Relaxed structures from a DFT study of these cases:
- (cyclopentadienyl)tris(dimethylamido)hafnium adsorbed on hydroxylated wurtzite ZnO(0001), with 5.6 bridging OH per nm²
- the reaction O-H* + HfCp(NMe2)3 → O-Hf(C5H5)(NMe2)2* + HNMe2 (HfCp(NMe2)3 = (cyclopentadienyl)tris(dimethylamido)hafnium) on hydroxylated wurtzite ZnO(0001), with 5.6 bridging OH per nm²
- the reaction HfCp(NMe2)3 → Hf(C5H5)(NMe2)2* + NMe2* (HfCp(NMe2)3 = (cyclopentadienyl)tris(dimethylamido)hafnium) on hydroxylated wurtzite ZnO(0001), with 5.6 bridging OH per nm²

They can include metastable forms and reference structures, such as a clean host or a free molecule. Learned potentials proposed many of the starting structures, and made any amorphous part.

A slab (C6H29HfN3O54Zn48), relaxed in r2SCAN+rVV10 with the first 54 atoms held:
141
Lattice="11.174 0 0 -5.587 9.677 0 0 0 35" pbc="T T F"
H 0.863 1.576 6
H 6.45 1.576 6
H 0.863 4.802 6
H 6.45 4.801 6
H 0.863 8.027 6
H 6.45 8.027 6
O 0.86 1.577 6.964
O 6.447 1.577 6.964
O 3.672 3.197 6.997
O 9.259 3.197 6.997
O 0.86 4.803 6.964
O 6.447 4.803 6.964
O -1.915 6.423 6.997
O 3.672 6.423 6.997
O 0.86 8.028 6.964
O 6.447 8.029 6.964
O -1.915 9.648 6.997
O 3.672 9.649 6.997
Zn 4.475 1.585 7.592
Zn 10.062 1.585 7.592
Zn 1.898 3.19 7.625
Zn 7.486 3.19 7.625
Zn -1.112 4.81 7.592
Zn 4.475 4.81 7.592
Zn -3.689 6.416 7.625
Zn 1.899 6.416 7.625
Zn -1.112 8.036 7.592
Zn 4.475 8.036 7.592
Zn -3.689 9.642 7.625
Zn 1.898 9.642 7.625
O 4.606 1.587 9.586
O 10.193 1.587 9.586
O 1.751 3.179 9.559
O 7.339 3.179 9.559
O -0.981 4.812 9.586
O 4.606 4.812 9.586
O 1.752 6.405 9.559
O 7.339 6.405 9.559
O -0.981 8.038 9.586
O 4.606 8.038 9.586
O -3.836 9.63 9.559
O 1.751 9.63 9.559
Zn 3.638 3.2 10.166
Zn 9.225 3.2 10.166
Zn -1.949 6.425 10.166
Zn 3.638 6.425 10.166
Zn -1.949 9.651 10.166
Zn 3.638 9.651 10.166
Zn 0.864 1.565 10.272
Zn 6.451 1.565 10.272
Zn 0.864 4.791 10.272
Zn 6.451 4.79 10.272
Zn 0.864 8.016 10.272
Zn 6.451 8.016 10.272
O 3.591 3.166 12.12
O 9.177 3.216 12.112
O -1.996 6.467 12.122
O -1.996 9.599 12.137
O 0.868 1.558 12.222
O 6.496 1.601 12.234
O 0.91 4.776 12.223
O 6.46 4.825 12.23
O 3.598 6.431 12.155
O 6.419 8.026 12.2
O 3.604 9.627 12.151
O 0.887 8.022 12.251
Zn 4.562 1.546 12.638
Zn -1.025 4.84 12.627
Zn 10.126 1.595 12.682
Zn 4.539 4.792 12.679
Zn -1.01 8.023 12.808
Zn 4.565 8.028 12.835
Zn 1.791 3.147 12.925
Zn 7.392 3.236 12.923
Zn 1.786 6.395 12.946
Zn 7.365 6.469 12.921
Zn -3.831 9.597 12.916
Zn 1.793 9.646 12.93
O -1.016 4.913 14.525
O 4.582 1.479 14.559
O 10.066 1.693 14.605
O 4.495 4.689 14.613
O -0.949 8.024 14.771
O 4.558 8.025 14.778
O 1.806 3.052 14.944
O 7.351 6.512 14.881
O -3.853 9.574 14.879
O 7.377 0.052 14.953
O 7.402 3.332 14.961
O 1.781 6.313 14.971
Zn 9.316 0.018 15.335
Zn 3.731 3.062 15.335
Zn 3.718 6.365 15.341
Zn -1.972 9.622 15.261
Zn 0.676 1.469 15.425
Zn 6.353 1.708 15.359
Zn -1.823 3.331 15.372
Zn 0.72 4.667 15.427
Zn 6.296 4.951 15.364
Zn -1.943 6.392 15.366
Zn 0.863 8.024 15.558
Zn 6.419 8.039 16.005
O 10.793 0.211 16.699
O 5.211 6.151 16.691
O 5.096 2.559 16.827
O -0.413 3.653 16.797
O 4.098 0.112 17.194
O -1.446 6.247 17.23
H 4.485 1.014 17.289
H -0.779 4.398 17.309
H 5.383 3.176 17.506
H 10.656 0.551 17.587
H 5.107 6.007 17.633
N 0.859 8.067 17.578
H 6.614 0.493 17.749
H 1.076 5.976 17.785
H 2.617 6.872 17.794
H 2.581 9.313 17.796
N -3.676 8.051 17.918
C 1.561 6.898 18.114
Hf -1.375 7.933 18.068
C 1.522 9.261 18.101
H 1.77 0.475 18.159
H 7.312 5.961 18.201
C 7.107 6.89 18.734
C -4.006 9.238 18.72
H 6.042 6.935 19.011
H -5.057 9.224 19.044
H 1.554 6.905 19.214
H 1.507 9.273 19.201
H -3.409 9.279 19.648
H -3.515 6.86 19.686
N -1.093 7.737 20.074
H -1.144 5.645 20.174
H 4.631 0.146 20.313
C -1.029 6.508 20.833
C -0.923 8.905 20.911
H -0.069 6.406 21.362
H 0.041 8.893 21.442
H -1.822 6.459 21.596
H -1.714 8.983 21.673

A slab (H12O54Zn48), relaxed in r2SCAN+rVV10 with the first 54 atoms held:
114
Lattice="11.174 0 0 -5.587 9.677 0 0 0 35" pbc="T T F"
H 0.863 1.576 6
H 6.45 1.576 6
H 0.863 4.802 6
H 6.45 4.802 6
H 0.863 8.027 6
H 6.45 8.027 6
O 0.86 1.577 6.964
O 6.447 1.577 6.964
O 3.672 3.197 6.997
O 9.259 3.197 6.997
O 0.86 4.803 6.964
O 6.447 4.803 6.964
O -1.915 6.423 6.997
O 3.672 6.423 6.997
O 0.86 8.028 6.964
O 6.447 8.029 6.964
O -1.915 9.648 6.997
O 3.672 9.648 6.997
Zn 4.475 1.585 7.592
Zn 10.062 1.585 7.592
Zn 1.898 3.19 7.626
Zn 7.486 3.19 7.626
Zn -1.112 4.81 7.592
Zn 4.475 4.81 7.592
Zn -3.688 6.416 7.626
Zn 1.898 6.416 7.626
Zn -1.112 8.036 7.592
Zn 4.475 8.036 7.592
Zn -3.688 9.642 7.626
Zn 1.898 9.642 7.626
O 4.606 1.587 9.586
O 10.193 1.587 9.586
O 1.752 3.179 9.559
O 7.339 3.179 9.559
O -0.981 4.812 9.586
O 4.606 4.812 9.586
O 1.752 6.405 9.559
O 7.339 6.405 9.559
O -0.981 8.038 9.586
O 4.606 8.038 9.586
O -3.836 9.63 9.559
O 1.752 9.63 9.559
Zn 3.638 3.2 10.166
Zn 9.225 3.2 10.166
Zn -1.949 6.425 10.166
Zn 3.638 6.425 10.166
Zn -1.949 9.651 10.166
Zn 3.638 9.651 10.166
Zn 0.864 1.565 10.272
Zn 6.451 1.565 10.272
Zn 0.864 4.791 10.272
Zn 6.451 4.79 10.272
Zn 0.864 8.016 10.272
Zn 6.451 8.016 10.272
O 3.585 3.206 12.12
O 9.168 3.213 12.132
O -2.01 6.443 12.115
O 3.587 6.427 12.131
O -1.994 9.662 12.103
O 3.575 9.667 12.146
O 0.867 1.549 12.24
O 6.491 1.571 12.23
O 0.881 4.778 12.237
O 6.481 4.789 12.231
O 0.906 8.019 12.237
O 6.455 7.997 12.225
Zn 4.572 1.59 12.667
Zn 10.121 1.607 12.711
Zn -1.049 4.833 12.681
Zn 4.569 4.814 12.68
Zn -1.026 8.048 12.659
Zn 4.545 8.049 12.693
Zn 1.792 3.156 12.92
Zn 1.786 6.391 12.937
Zn -3.785 9.595 12.902
Zn 7.37 3.182 12.991
Zn 7.376 6.398 12.97
Zn 1.77 9.643 12.99
O 4.527 1.631 14.569
O 4.525 4.84 14.603
O -1.062 4.934 14.599
O -1.035 8.128 14.562
O 4.492 8.09 14.625
O 10.105 1.682 14.661
O -3.765 9.552 14.891
O 1.787 3.094 14.959
O 7.392 3.188 14.988
O 1.785 6.33 14.977
O 7.394 6.41 14.965
O 1.763 9.621 15.033
Zn 9.281 0.04 15.339
Zn 3.724 3.217 15.313
Zn 3.715 6.445 15.32
Zn 3.723 0.026 15.362
Zn 0.738 1.445 15.377
Zn -1.877 3.327 15.388
Zn 0.7 4.705 15.432
Zn -1.865 6.546 15.375
Zn 0.698 7.963 15.466
Zn 6.202 1.593 15.641
Zn 6.267 4.813 15.585
Zn 6.257 8.005 15.552
O 10.915 0.085 16.673
O 5.26 3.285 16.687
O 5.274 6.483 16.689
O -0.501 3.8 16.831
O -0.529 7.012 16.835
O 4.975 0.371 16.859
H -0.29 6.287 17.422
H -0.441 9.265 17.395
H -0.213 3.186 17.511
H 10.86 0.109 17.632
H 5.135 3.106 17.622
H 5.168 6.483 17.643

A slab (C9H28HfN2O54Zn48), relaxed in r2SCAN+rVV10 with the first 54 atoms held:
142
Lattice="11.174 0 0 -5.587 9.677 0 0 0 35" pbc="T T F"
H 0.863 1.576 6
H 6.45 1.576 6
H 0.863 4.802 6
H 6.45 4.802 6
H 0.863 8.027 6
H 6.45 8.027 6
O 0.86 1.577 6.964
O 6.447 1.577 6.964
O 3.672 3.197 6.997
O 9.259 3.197 6.997
O 0.86 4.803 6.964
O 6.447 4.803 6.964
O -1.915 6.423 6.997
O 3.672 6.423 6.997
O 0.86 8.028 6.964
O 6.447 8.029 6.964
O -1.915 9.648 6.997
O 3.672 9.648 6.997
Zn 4.475 1.585 7.592
Zn 10.062 1.585 7.592
Zn 1.898 3.19 7.626
Zn 7.486 3.19 7.626
Zn -1.112 4.81 7.592
Zn 4.475 4.81 7.592
Zn -3.688 6.416 7.626
Zn 1.898 6.416 7.626
Zn -1.112 8.036 7.592
Zn 4.475 8.036 7.592
Zn -3.688 9.642 7.626
Zn 1.898 9.642 7.626
O 4.606 1.587 9.586
O 10.193 1.587 9.586
O 1.752 3.179 9.559
O 7.339 3.179 9.559
O -0.981 4.812 9.586
O 4.606 4.812 9.586
O 1.752 6.405 9.559
O 7.339 6.405 9.559
O -0.981 8.038 9.586
O 4.606 8.038 9.586
O -3.836 9.63 9.559
O 1.752 9.63 9.559
Zn 3.638 3.2 10.166
Zn 9.225 3.2 10.166
Zn -1.949 6.425 10.166
Zn 3.638 6.425 10.166
Zn -1.949 9.651 10.166
Zn 3.638 9.651 10.166
Zn 0.864 1.565 10.272
Zn 6.451 1.565 10.272
Zn 0.864 4.791 10.272
Zn 6.451 4.79 10.272
Zn 0.864 8.016 10.272
Zn 6.451 8.016 10.272
O 9.19 3.222 12.114
O -1.994 6.458 12.126
O -1.964 9.616 12.122
O 0.854 1.606 12.208
O 3.617 3.144 12.153
O 0.919 4.803 12.239
O 6.441 4.802 12.209
O 3.59 6.421 12.155
O 0.912 8.023 12.243
O 6.421 7.994 12.187
O 3.598 9.644 12.151
O 6.459 1.579 12.257
Zn 10.121 1.599 12.699
Zn -1.016 4.843 12.656
Zn 4.541 4.797 12.712
Zn 4.552 1.528 12.779
Zn -0.992 8.026 12.765
Zn 4.556 8.029 12.785
Zn -3.825 9.613 12.772
Zn 1.806 3.173 12.926
Zn 7.385 3.224 12.893
Zn 7.352 6.417 12.913
Zn 1.796 6.419 12.989
Zn 1.792 9.643 12.96
O 10.084 1.678 14.64
O 4.479 4.743 14.647
O -0.997 4.913 14.568
O -0.915 8.043 14.705
O 4.556 8.047 14.722
O -3.901 9.623 14.682
O 4.519 1.396 14.754
O 7.438 3.287 14.875
O 7.33 6.393 14.858
O 7.393 0.044 14.988
O 1.818 3.106 14.966
O 1.799 6.381 15.044
Zn 0.725 1.479 15.341
Zn -1.84 3.331 15.333
Zn -1.969 6.471 15.316
Zn -2.081 9.492 15.342
Zn 9.346 0.011 15.356
Zn 6.37 1.708 15.387
Zn 3.752 3.094 15.368
Zn 0.746 4.724 15.421
Zn 3.761 6.411 15.38
Zn 6.268 4.842 15.55
Zn 0.802 8.054 15.638
Zn 6.44 8.047 15.744
O 10.946 0.147 16.692
O 5.433 3.121 16.65
O 5.334 6.369 16.741
O -0.487 3.742 16.838
O -2.88 8.39 16.851
O -1.099 6.345 17.077
H -0.951 5.416 17.332
H 2.287 0.917 17.355
H -0.197 3.068 17.462
H 5.334 2.981 17.597
H 2.421 9.57 17.572
H 10.919 0.2 17.651
H 6.438 0.73 17.727
H 5.227 6.229 17.686
N 0.713 8.3 17.701
H 3.198 2.395 17.794
H 2.559 7.232 17.845
H 1.095 6.232 17.966
C 1.425 9.533 18.043
C 2.877 1.39 18.143
C 1.527 7.195 18.236
Hf -1.563 8.091 18.216
N 3.983 0.55 18.527
H -3.072 5.391 18.94
H 2.189 1.585 18.991
H 1.594 9.62 19.125
H 5.213 2.098 19.347
H 1.604 7.248 19.332
C -2.684 6.208 19.531
H -4.372 7.663 19.532
C 4.664 1.178 19.633
C -3.366 7.409 19.835
H -0.61 5.546 19.979
H 5.396 0.513 20.095
C -1.382 6.296 20.07
H 3.96 1.489 20.425
C -2.486 8.235 20.572
C -1.258 7.547 20.716
H -2.711 9.219 20.952
H -0.38 7.912 21.231

A slab (C11H35HfN3O54Zn48), relaxed in r2SCAN+rVV10 with the first 54 atoms held:
152
Lattice="11.174 0 0 -5.587 9.677 0 0 0 35" pbc="T T F"
H 0.863 1.576 6
H 6.45 1.576 6
H 0.863 4.802 6
H 6.45 4.802 6
H 0.863 8.027 6
H 6.45 8.027 6
O 0.86 1.577 6.964
O 6.447 1.577 6.964
O 3.672 3.197 6.997
O 9.259 3.197 6.997
O 0.86 4.803 6.964
O 6.447 4.803 6.964
O -1.915 6.423 6.997
O 3.672 6.423 6.997
O 0.86 8.028 6.964
O 6.447 8.029 6.964
O -1.915 9.648 6.997
O 3.672 9.648 6.997
Zn 4.475 1.585 7.592
Zn 10.062 1.585 7.592
Zn 1.898 3.19 7.626
Zn 7.486 3.19 7.626
Zn -1.112 4.81 7.592
Zn 4.475 4.81 7.592
Zn -3.688 6.416 7.626
Zn 1.898 6.416 7.626
Zn -1.112 8.036 7.592
Zn 4.475 8.036 7.592
Zn -3.688 9.642 7.626
Zn 1.898 9.642 7.626
O 4.606 1.587 9.586
O 10.193 1.587 9.586
O 1.752 3.179 9.559
O 7.339 3.179 9.559
O -0.981 4.812 9.586
O 4.606 4.812 9.586
O 1.752 6.405 9.559
O 7.339 6.405 9.559
O -0.981 8.038 9.586
O 4.606 8.038 9.586
O -3.836 9.63 9.559
O 1.752 9.63 9.559
Zn 3.638 3.2 10.166
Zn 9.225 3.2 10.166
Zn -1.949 6.425 10.166
Zn 3.638 6.425 10.166
Zn -1.949 9.651 10.166
Zn 3.638 9.651 10.166
Zn 0.864 1.565 10.272
Zn 6.451 1.565 10.272
Zn 0.864 4.791 10.272
Zn 6.451 4.79 10.272
Zn 0.864 8.016 10.272
Zn 6.451 8.016 10.272
O 3.658 0.029 12.126
O 3.62 3.141 12.144
O 9.178 3.191 12.149
O -1.999 6.457 12.141
O 3.612 9.624 12.127
O 0.833 1.599 12.195
O 6.487 1.603 12.226
O 0.88 4.768 12.212
O 6.49 4.815 12.242
O 3.638 6.429 12.15
O 0.835 7.933 12.208
O 6.427 8.031 12.236
Zn 10.126 1.567 12.75
Zn -1.032 4.823 12.676
Zn 4.56 4.773 12.684
Zn 4.538 8.049 12.837
Zn -1.058 8.073 12.751
Zn 1.757 9.591 12.775
Zn -3.781 9.675 12.788
Zn 4.62 1.592 12.862
Zn 1.796 3.16 12.923
Zn 1.818 6.352 12.895
Zn 7.372 6.447 12.928
Zn 7.379 3.201 12.973
O 4.558 4.696 14.606
O -1.077 4.883 14.602
O 1.826 0.075 14.703
O 10.073 1.536 14.694
O -1.133 8.177 14.706
O 1.658 9.396 14.68
O 4.793 1.597 14.835
O 4.489 8.084 14.827
O 1.791 3.13 14.884
O 1.863 6.252 14.891
O 7.391 3.26 15.021
O 7.365 6.537 14.97
Zn -1.833 3.236 15.33
Zn 0.709 7.81 15.285
Zn 9.079 0.02 15.438
Zn 3.644 0.122 15.437
Zn 3.671 3.124 15.414
Zn 6.322 4.9 15.428
Zn 3.766 6.334 15.367
Zn -1.88 6.487 15.357
Zn 6.377 8.231 15.407
Zn 0.714 1.553 15.535
Zn 0.703 4.732 15.532
Zn 6.614 1.425 15.577
O -0.272 6.504 16.646
O -0.26 3.284 16.658
O 5.079 5.821 16.839
O -5.058 9.569 16.907
N 7.941 0.726 17.017
H 1.788 8.347 17.102
O 3.188 0.773 17.276
O 4.129 3.26 17.32
H 2.288 0.409 17.388
H 4.445 4.175 17.456
H 5.396 6.416 17.524
H 8.533 2.683 17.567
H -0.395 3.404 17.602
H -0.346 6.756 17.573
H 5.427 9.486 17.574
C 1.947 9.205 17.768
C 8.388 1.695 18.013
H 6.353 3.822 18.138
H 0.712 1.732 18.259
H 1.03 9.375 18.343
H 9.336 1.397 18.487
H 2.742 8.896 18.465
H -1.99 8.549 18.57
H 7.641 1.806 18.808
H 1.517 4.22 18.87
Hf 3.803 1.994 18.976
C 1.249 2.024 19.145
C 6.288 4.028 19.207
H 6.067 5.103 19.337
H -0.513 7.86 19.291
C -1.323 8.601 19.432
C 1.677 3.332 19.465
N 4.815 0.253 19.595
H 7.29 3.869 19.635
N 5.296 3.199 19.857
C 1.716 1.145 20.145
H 1.574 0.075 20.169
H -1.879 8.261 20.324
H 0.899 9.063 20.554
C 5.767 0.21 20.69
C 2.402 3.263 20.675
H 6.328 1.139 20.752
C 2.431 1.912 21.095
H 2.869 4.095 21.177
C 5.424 3.428 21.285
H 6.453 3.237 21.628
H 5.197 4.474 21.554
H 5.28 0.034 21.665
H 4.772 2.781 21.868
H 2.916 1.525 21.979

A slab (H12O54Zn48), relaxed in r2SCAN+rVV10 with the first 54 atoms held:
114
Lattice="11.174 0 0 -5.587 9.677 0 0 0 35" pbc="T T F"
H 0.863 1.576 6
H 6.45 1.576 6
H 0.863 4.802 6
H 6.45 4.802 6
H 0.863 8.027 6
H 6.45 8.027 6
O 0.86 1.577 6.964
O 6.447 1.577 6.964
O 3.672 3.197 6.997
O 9.259 3.197 6.997
O 0.86 4.803 6.964
O 6.447 4.803 6.964
O -1.915 6.423 6.997
O 3.672 6.423 6.997
O 0.86 8.028 6.964
O 6.447 8.029 6.964
O -1.915 9.648 6.997
O 3.672 9.648 6.997
Zn 4.475 1.585 7.592
Zn 10.062 1.585 7.592
Zn 1.898 3.19 7.626
Zn 7.486 3.19 7.626
Zn -1.112 4.81 7.592
Zn 4.475 4.81 7.592
Zn -3.688 6.416 7.626
Zn 1.898 6.416 7.626
Zn -1.112 8.036 7.592
Zn 4.475 8.036 7.592
Zn -3.688 9.642 7.626
Zn 1.898 9.642 7.626
O 4.606 1.587 9.586
O 10.193 1.587 9.586
O 1.752 3.179 9.559
O 7.339 3.179 9.559
O -0.981 4.812 9.586
O 4.606 4.812 9.586
O 1.752 6.405 9.559
O 7.339 6.405 9.559
O -0.981 8.038 9.586
O 4.606 8.038 9.586
O -3.836 9.63 9.559
O 1.752 9.63 9.559
Zn 3.638 3.2 10.166
Zn 9.225 3.2 10.166
Zn -1.949 6.425 10.166
Zn 3.638 6.425 10.166
Zn -1.949 9.651 10.166
Zn 3.638 9.651 10.166
Zn 0.864 1.565 10.272
Zn 6.451 1.565 10.272
Zn 0.864 4.791 10.272
Zn 6.451 4.79 10.272
Zn 0.864 8.016 10.272
Zn 6.451 8.016 10.272
O 3.575 3.216 12.146
O 9.18 3.211 12.103
O -2.001 6.432 12.12
O 3.581 6.438 12.131
O -2.001 9.653 12.131
O 3.577 9.668 12.115
O 6.455 1.545 12.225
O 0.906 1.567 12.237
O 0.904 4.796 12.23
O 6.454 4.774 12.24
O 0.894 8.014 12.231
O 6.468 8.004 12.238
Zn 4.545 1.597 12.692
Zn 10.148 1.596 12.658
Zn -1.015 4.816 12.667
Zn 4.534 4.833 12.711
Zn -1.018 8.039 12.681
Zn 4.538 8.058 12.681
Zn 7.389 3.143 12.902
Zn 7.379 6.382 12.92
Zn -3.801 9.617 12.937
Zn 1.77 3.191 12.99
Zn 1.783 6.407 12.992
Zn 1.789 9.623 12.97
O 4.493 1.639 14.625
O 10.138 1.676 14.561
O -1.059 4.857 14.569
O -1.062 8.066 14.604
O 4.525 8.159 14.598
O 4.518 4.908 14.66
O 7.408 3.1 14.891
O 1.764 3.168 15.032
O 7.374 6.319 14.96
O 1.805 6.411 14.989
O -3.802 9.556 14.977
O 1.806 9.634 14.965
Zn 3.695 3.266 15.339
Zn -1.863 6.443 15.314
Zn -1.872 9.672 15.321
Zn 9.309 0.094 15.375
Zn -1.865 3.252 15.36
Zn 6.325 4.671 15.377
Zn 3.711 6.552 15.389
Zn 6.287 7.931 15.431
Zn 0.696 1.514 15.465
Zn 6.257 1.553 15.552
Zn 0.616 4.817 15.642
Zn 0.679 8.038 15.586
O 5.273 0.036 16.69
O 5.327 3.314 16.673
O -0.326 6.513 16.687
O 10.645 0.561 16.834
O 5.086 7.028 16.831
O -0.608 3.595 16.855
H -0.437 2.815 17.395
H 5.299 9.512 17.419
H 5.375 6.413 17.511
H 5.169 0.039 17.645
H 5.271 3.341 17.632
H -0.451 6.344 17.624
